First-principles data

| Compound | Space group | Case | Theory | Remark | Result | expt. |
|---|---|---|---|---|---|---|
| scheelite-type SrZnF4 | - | - | DFT (r2SCAN) | - | static ε_r 10.5 | - |
| LaYCu2Ge2 | P-3m1 | - | DFT-PBEsol | - | atomic volume 19.8 Å3/atom | - |
| NaMnO2 | No. 13 | - | DFT-PBEsol | - | a-axis length 2.827 Å; unit-cell edge length b 6.284 Å; lattice parameter c 5.542 Å; density ρ 4.301 g/cc; mean nearest-neighbour (NN) spacing 2.010 Å; conventional-cell β 120.5 degrees | NaMnO2 (β, Pmmn): density 4.2 g/cm³ |
| ScZrAu6 | No. 123 | - | PET-OMat-S (machine-learned potential) | - | C44 5.89 GPa; Poisson's ratio ν_H in the Hill approximation 0.451; longitudinal sound speed in the polycrystalline material 2.931 km/s; v_t (polycrystal) 0.875 km/s; elastic Debye temperature θ_D 111.5 K | - |
| Sc6Cr2InS3 | C2/m | - | DFT (LDA) | not the ground state | density of states N(E) averaged over approximately E_F ± 0.4 eV 0.891 states/eV per atom; spin polarisation of the electronic states near the Fermi level -21.94 %; highest spin magnetic moment among all atomic sites 3.564 μB | - |
| Ag2InSn | No. 38 | - | DFT-PBEsol | - | enthalpy of formation -0.02 eV atom⁻¹ | - |
| rock-salt SnTe | No. 225 | +2% biaxial strain in (111), no Poisson relaxation | HISS+SOC | doubtful: so small a gap may close between the k-points | theoretical electronic band gap 0.03 eV | unstrained SnTe (NaCl type, Fm-3m): band gap 0.3 eV |
| NbCo4Al5 | P4/mmm | - | DFT-PBEsol | - | enthalpy of formation -0.56 eV atom⁻¹ | - |